First-principles data

crystal	space group	system	method	remark	result
diamond cubic Si	Fd-3m	Ga on Si's site next to Ga on Si's site, charge -1, spin 1/2, about D3d symmetry, nucleus: Si with 3 Si at 2.34 to 2.36 Å and 1 Ga at 2.38 Å, 2.38 Å from the atom with the most spin, mean of 6 alike	r2SCAN on HSE06 geometries	-	net spin on the atom (in its Voronoi cell) 0.027 electrons
low quartz (silica)	-	B substitutional on Si adjacent to a Sn substitutional on Si (B_Si–Sn_Si), charge 0, spin 1/2, about C1 symmetry, nucleus: Si with 4 O at 1.60 to 1.62 Å, 3.44 Å from the atom with the most spin	r2SCAN on HSE06 geometries	-	net spin on the atom (in its Voronoi cell) 0.000 electrons
4H-SiC	P63mc	interstitial C, 4H polytype, charge 0, spin 1, about Cs symmetry, nucleus: Si with 4 C at 1.78 to 1.88 Å, 2.56 Å from the atom with the most spin	PBEsol on HSE06 geometries	-	net spin on the atom (in its Voronoi cell) 0.082 electrons
monoclinic hafnium oxide	-	Al substitutional on Hf (Al_Hf), charge +1, spin 1, about C1 symmetry, nucleus: Hf with 7 O at 2.03 to 2.25 Å, 2.25 Å from the atom with the most spin	DFT-HSE06	a lower, rearranged state exists	net spin on the atom (in its Voronoi cell) -0.020 electrons; net s spin on the atom (in its PAW sphere) -0.001 electrons; net p spin on the atom (in its PAW sphere) -0.002 electrons; net d spin on the atom (in its PAW sphere) -0.020 electrons
beta-silicon nitride	-	P substitutional on Si (P_Si), charge 0, spin 1/2, about C1 symmetry, nucleus: Si with 4 N at 1.73 Å, 4.9 Å from the atom with the most spin	DD-PBE0 on HSE06 geometries	this charge is never the stable one	net spin on the atom (in its Voronoi cell) 0.010 electrons
HfZrO4	Pc	Mg on Hf's site, polar orthorhombic phase, Hf and Zr in alternate (001) planes, charge -1, spin 1/2, about C1 symmetry, nucleus: Hf with 7 O at 2.03 to 2.26 Å, 2.26 Å from the atom with the most spin	DFT-HSE06	-	net spin on the atom (in its Voronoi cell) -0.011 electrons; net p spin on the atom (in its PAW sphere) -0.001 electrons; net d spin on the atom (in its PAW sphere) -0.011 electrons